tetragonal YSc2InN4 (I-4m2), +0.75% isotropic strain within the (001) plane | DFT-PBEsol | strain normal to the (001) plane: -0.484 %
tetragonal TaNbRu2 (P4/mmm), +0.8% isotropic strain within the (001) plane | DFT-PBEsol | strain normal to the (001) plane: -0.999 %
tetragonal Fe3Ni5Zn2 (P4/mmm), +1.5% isotropic strain within the (001) plane | DFT-PBE | strain normal to the (001) plane: -1.769 %
stannite-type Cu2CdSnSe4, -1.6% isotropic strain within the (001) plane | DFT-PBEsol | strain normal to the (001) plane: 2.155 %
tetragonal Ba2TiSnO6 (P4/mmm), +1.5% isotropic strain within the (001) plane | DFT-PBE | strain normal to the (001) plane: -0.965 %
La2ScAlO6 (I4/m), +2% biaxial strain in the (001) plane | DFT (r2SCAN) | strain normal to the (001) plane: -1.221 %
tetragonal Hf2CoPt3Si4 (P-4m2), +1.5% isotropic strain within the (001) plane | DFT-PBE | strain normal to the (001) plane: -1.634 %
tetragonal TiVO4 (I-4m2), -1.5% isotropic strain within the (001) plane | DFT (LDA) | strain normal to the (001) plane: 2.898 %
tetragonal AgLi3H8N4 (I-4), +3% isotropic strain within the (001) plane | DFT-PBEsol | strain normal to the (001) plane: -1.726 %
Co2PdPtCu4 (P4mm), +0.75% biaxial strain in the (001) plane | DFT-PBE | strain normal to the (001) plane: -1.126 %
tetragonal Ba2MnVSb4 (I-4m2), +1.5% isotropic strain within the (001) plane | DFT-PBEsol (remark: not the ground state) | strain normal to the (001) plane: -1.564 %
tetragonal GeSi5 (I-4m2), -0.75% isotropic strain within the (001) plane | DFT-PBE | strain normal to the (001) plane: 0.553 %
tetragonal Ti2HfCN2 (I4mm), -1.2% isotropic strain within the (001) plane | DFT-PBEsol | strain normal to the (001) plane: 0.551 %
tetragonal Y2PtZn (P4/mmm), +0.5% isotropic strain within the (001) plane | DFT-PBE | strain normal to the (001) plane: -0.495 %
tetragonal Y2Sc5GaN8 (P4/mmm), +1% isotropic strain within the (001) plane | DFT-PBEsol | strain normal to the (001) plane: -0.576 %
HfGeO4 (I41/a), +3% biaxial strain in the (001) plane | DFT-PBEsol | strain normal to the (001) plane: -2.276 %
tetragonal Tl4PbTe3 (I4/mcm), +2.25% isotropic strain within the (001) plane | DFT (r2SCAN) | strain normal to the (001) plane: -1.759 %
LuOI (P4/nmm), +1% biaxial strain in the (001) plane | PBE+D3(BJ) | strain normal to the (001) plane: -0.744 %
tetragonal Pb2HfNbO6 (P4/mmm), -1.5% isotropic strain within the (001) plane | DFT-PBEsol | strain normal to the (001) plane: 0.983 %
tetragonal TaSiAs (P4/nmm), +1% isotropic strain within the (001) plane | DFT-PBEsol | strain normal to the (001) plane: -0.523 %
tetragonal Fe2Co3Cu3 (P4mm), +2.4% isotropic strain within the (001) plane | DFT-PBE | strain normal to the (001) plane: -3.582 %
tetragonal Mn2PdZn (P4/mmm), +0.5% isotropic strain within the (001) plane | DFT-PBE | strain normal to the (001) plane: -0.858 %
tetragonal SrHfO3 (I4/mcm), -2.25% biaxial strain in the (001) plane | DFT-PBEsol | strain normal to the (001) plane: 1.185 %
tetragonal LaOCl, -3% isotropic strain within the (001) plane | DFT-PBE | strain normal to the (001) plane: 4.571 %
tetragonal MgCd2ZnSe4 (I-4), -2.4% isotropic strain within the (001) plane | DFT-PBE | strain normal to the (001) plane: 3.125 %
tetragonal LiAu3 (I4/mmm), +1.5% isotropic strain within the (001) plane | DFT-PBE | strain normal to the (001) plane: -1.897 %
tetragonal SrRuO3 (I4/mcm), -0.8% isotropic strain within the (001) plane | DFT-PBEsol | strain normal to the (001) plane: 0.674 %
tetragonal Ti2CN (P4/mmm), +2% isotropic strain within the (001) plane | DFT-PBEsol | strain normal to the (001) plane: -0.786 %
tetragonal Dy2O2Te (I4/mmm), +0.75% isotropic strain within the (001) plane | DFT-PBE | strain normal to the (001) plane: -0.530 %
L10 NiFe, -1.5% isotropic strain within the (001) plane | DFT-PBEsol | strain normal to the (001) plane: 1.507 %
tetragonal Zn5S4Te (I-4m2), -4.5% isotropic strain within the (001) plane | DFT (LDA) | strain normal to the (001) plane: 5.421 %
tetragonal CdHg3Br8 (P-42m), +2% isotropic strain within the (001) plane | PBE+D3(BJ) | strain normal to the (001) plane: -3.370 %